Simulation summary

interstitial Tl solute atom in hydrogenated amorphous silicon carbonitride SiCN:H (39% H), charge state +1, EF at midgap, averaged over the lowest-energy site of each cell | DD-PBE0 on r2SCAN geometries (remark: not checked against measurements; the glass is a bond-switching model; the glass settled further in some cells) | solution energy relative to an isolated Tl atom: -0.88 eV
Ta4N5 in I4/m, Co in an interstitial position | r2SCAN (remark: not checked against measurements) | E_sol(Co) vs. bulk Co: 1.78 eV
isolated Ru atom dissolved in sp²-bonded a-BN, total cell charge 0, mean over cells of the lowest-energy site | r2SCAN (remark: not checked against measurements; the glass is a bond-switching model; the glass settled further in some cells) | insertion energy relative to bulk Ru: 2.36 eV | solution energy relative to an isolated Ru atom: -3.91 eV
Ti5Si3 in P63/mcm, W on Ti's site, the lowest of the inequivalent sites, rich limits set by the pure elements or spontaneous vacancies, ignoring other compounds | PBEsol on r2SCAN geometries (remark: not checked against measurements) | solution energy of W under Ti-rich conditions, relative to bulk W: 0.49 eV | solution energy of W under Si-rich conditions, relative to bulk W: -0.86 eV
interstitial Ru in amorphous HfAl2O5, total cell charge 0, mean over cells of the lowest-energy site | HSE06 on r2SCAN geometries (remark: not checked against measurements; a learned potential made the glass; the glass settled further in some cells) | solution energy relative to an isolated Ru atom: -2.00 eV
AlNi3 in Pm-3m, O in an interstitial position, O incorporated from H2O with loss of H2, at its preferred site coordinated to 4 Ni and 2 Al | r2SCAN (remark: not checked against measurements; run without spin, though r2SCAN would give the crystal moments) | solution energy without ZPE correction: 2.08 eV | zero-point-corrected energy of solution ΔE_sol: 1.85 eV
Ta in Im-3m, substitutional Ni dopant | RPBE on r2SCAN geometries (remark: not checked against measurements) | E_sol(Ni) vs. bulk Ni: -0.01 eV
single Ru impurity in phosphosilicate glass at 1 P : 8 Si, total cell charge 0, mean over cells of the lowest-energy site | HSE06 on r2SCAN geometries (remark: not checked against measurements; the glass is a bond-switching model) | solution energy relative to an isolated Ru atom: -1.47 eV
excess Pb atom dissolved in porous OSG (SiCOH) at two methyl groups per three Si, charge state +1, EF at midgap, averaged over the lowest-energy site of each cell | HSE06 on r2SCAN geometries (remark: not checked against measurements; the glass is a bond-switching model) | solution energy relative to an isolated Pb atom: -0.97 eV
interstitial Mo in amorphous Si2N2O, total cell charge 0, mean over cells of the lowest-energy site | r2SCAN (remark: not checked against measurements; a learned potential made the glass; the guest binds to a flaw of the glass in some cells; the glass settled further in some cells) | insertion energy relative to bulk Mo: 2.63 eV | solution energy relative to an isolated Mo atom: -2.99 eV
an extra Ag atom in amorphous Na2Si2O5, charge +1, Fermi level at mid-gap, mean over cells' lowest sites | r2SCAN+rVV10 on r2SCAN geometries (remark: not checked against measurements; a learned potential made the glass) | insertion energy relative to bulk Ag: 1.39 eV | solution energy relative to an isolated Ag atom: -1.78 eV
TaC in Fm-3m, one B atom captured by the C monovacancy, 6-fold Ta-coordinated B, relative to the defect-free host, chemical potentials of α-rhombohedral B and pure C | PBEsol on rescaled r2SCAN geometries (remark: not checked against measurements) | solution energy without ZPE correction: -0.01 eV
interstitial Ga in borosilicate glass at 4 B : 15 Si, charge state +3, EF at midgap, averaged over the lowest-energy site of each cell | r2SCAN (remark: not checked against measurements; the glass is a bond-switching model) | insertion energy relative to bulk Ga: 7.63 eV | solution energy relative to an isolated Ga atom: 4.80 eV
amorphous silicon nitride with excess silicon and 13 at.% incorporated H (SiN:H, simulated as Si52N56H16), one H2O molecule, energetically preferred site in one glass model, centered 2.13 Å from the nearest atom of the unperturbed network, closest approach H–H at 1.71 Å | r2SCAN on r2SCAN+rVV10 geometries (remark: not checked against measurements; the glass is a bond-switching model; for the intact gas, which may also react with the glass) | solution energy (relative to the free gas, negative if bound): -0.52 eV
CuAl2 in I4/mcm, Ga on Cu's site, rich limits set by the pure elements or spontaneous vacancies, ignoring other compounds | RPBE on r2SCAN geometries (remark: not checked against measurements) | solution energy of Ga under Cu-rich conditions, relative to bulk Ga: 0.68 eV | solution energy of Ga under Al-rich conditions, relative to bulk Ga: 0.23 eV
MoN in Pnma, Ag on the Mo site, chemical-potential range limited by precipitation of the pure elements or by vacancies forming spontaneously, without other compounds as competing phases | PBEsol on r2SCAN geometries (remark: not checked against measurements; the perfect host can distort, which makes this less sure) | solution energy of Ag under Mo-rich conditions, relative to bulk Ag: 3.76 eV | solution energy of Ag under N-rich conditions, relative to bulk Ag: 2.69 eV
interstitial Ru in amorphous GeSe2, total cell charge 0, mean over cells of the lowest-energy site | r2SCAN (remark: not checked against measurements; a learned potential made the glass; the guest binds to a flaw of the glass in some cells) | insertion energy relative to bulk Ru: -0.34 eV | solution energy relative to an isolated Ru atom: -6.62 eV
amorphous SiO2 (densified), one H2O molecule, most stable site in a single supercell, center 2.16 Å from the nearest unperturbed host atom, shortest guest–host distance d(H–O) = 1.71 Å | r2SCAN on r2SCAN+rVV10 geometries (remark: not checked against measurements; the glass is a bond-switching model) | solution energy (relative to the free gas, negative if bound): -0.37 eV
Mo2N in I41/amd, interstitial Au | RPBE on r2SCAN geometries (remark: not checked against measurements; the host's order may not be its lowest; the perfect host can distort, which makes this less sure; the ideal crystal is unstable in this method; a lower, rearranged form of the interstitial may be missing) | E_sol(Au) vs. bulk Au: 5.33 eV
RuSi in Pm-3m, O trapped at a vacancy of Si, O next to 1 Si, including the vacancy's formation, O taken from O2 gas, removed Si referred to the pure element | r2SCAN (remark: not checked against measurements) | solution energy without ZPE correction: 0.82 eV | zero-point-corrected energy of solution ΔE_sol: 0.85 eV
Mo3Si in Pm-3n, F trapped at a vacancy of Si, F next to 5 Mo, including the vacancy's formation, F taken from F2 gas, removed Si referred to the pure element | PBEsol on rescaled r2SCAN geometries (remark: not checked against measurements) | solution energy without ZPE correction: 2.85 eV | ZPE-corrected solution energy (ZPE from r2SCAN): 2.87 eV
interstitial Zn solute atom in hydrogenated amorphous silicon carbonitride SiCN:H (21% H), charge state +2, EF at midgap, averaged over the lowest-energy site of each cell | r2SCAN (remark: not checked against measurements; the glass is a bond-switching model; the guest binds to a flaw of the glass in some cells; the glass settled further in some cells) | insertion energy relative to bulk Zn: 1.82 eV | solution energy relative to an isolated Zn atom: 0.35 eV
amorphous HfO2 network, one H2 molecule, most stable site in a single supercell, center 2.18 Å from the nearest unperturbed host atom, shortest guest–host distance d(H–O) = 1.97 Å | r2SCAN on r2SCAN+rVV10 geometries (remark: not checked against measurements; a learned potential made the glass; for the intact gas, which may also react with the glass) | solution energy (relative to the free gas, negative if bound): 0.24 eV
BPSG dielectric containing three boron and two phosphorus atoms per 14 silicon atoms (represented by Si28B6P4O75), one N2 molecule, most stable site in a single supercell, center 2.82 Å from the nearest unperturbed host atom, shortest guest–host distance d(N–O) = 2.91 Å | PBE0-D3(BJ) on r2SCAN+rVV10 geometries (remark: not checked against measurements; the glass is a bond-switching model) | solution energy (relative to the free gas, negative if bound): -0.16 eV
non-crystalline silicon oxycarbide containing 9 atom % C but no H (simulation cell Si42C10O64), one Ne atom, most stable site in a single supercell, center 3 Å from the nearest unperturbed host atom, shortest guest–host distance d(Ne–O) = 3.01 Å | r2SCAN on r2SCAN+rVV10 geometries (remark: not checked against measurements; the glass is a bond-switching model) | solution energy (relative to the free gas, negative if bound): -0.06 eV
a-SiOₓ with x = 1.75 and one extra Li atom, charge state +1, EF at midgap, averaged over the lowest-energy site of each cell | r2SCAN+rVV10 on r2SCAN geometries (remark: not checked against measurements; the glass is a bond-switching model) | insertion energy relative to bulk Li: -1.10 eV | solution energy relative to an isolated Li atom: -2.72 eV
an extra Mo atom in amorphous ZrB2, relaxed from the largest voids, mean over sites | r2SCAN (remark: not checked against measurements; a learned potential made the glass) | insertion energy relative to bulk Mo: 0.31 eV
Cu dissolved interstitially in low-k organosilicate glass (SiCOH) with two CH3 groups for every three Si, total cell charge 0, mean over cells of the lowest-energy site | r2SCAN+rVV10 on r2SCAN geometries (remark: not checked against measurements; the glass is a bond-switching model) | insertion energy relative to bulk Cu: 3.44 eV | solution energy relative to an isolated Cu atom: -0.69 eV
interstitial Cu in amorphous As2Se3, total cell charge 0, mean over cells of the lowest-energy site | DD-PBE0 on r2SCAN geometries (remark: not checked against measurements; a learned potential made the glass; the guest binds to a flaw of the glass in some cells) | solution energy relative to an isolated Cu atom: -3.13 eV
amorphous SiBCN with 8% H (modelled as Si28B24N54C8H10), one He atom, at one cell's lowest site, centred 3.25 Å from the nearest atom of the undisturbed glass, closest contact He to N 3.25 Å | rev-vdW-DF2 on r2SCAN+rVV10 geometries (remark: not checked against measurements; the glass is a bond-switching model) | solution energy (relative to the free gas, negative if bound): -0.05 eV
WSi2 in I4/mmm, Au on the W site | optB86b-vdW on r2SCAN geometries (remark: not checked against measurements; may not be converged with the cell's size) | E_sol(Au), μ_Au = E_bulk(Au), μ_W = E_bulk(W): 3.66 eV
CoSi2 in Fm-3m, Mn on the Si site, chemical-potential range limited by precipitation of the pure elements or by vacancies forming spontaneously, without other compounds as competing phases | RPBE on r2SCAN geometries (remark: not checked against measurements) | solution energy of Mn under Co-rich conditions, relative to bulk Mn: 0.05 eV | solution energy of Mn under Si-rich conditions, relative to bulk Mn: 0.67 eV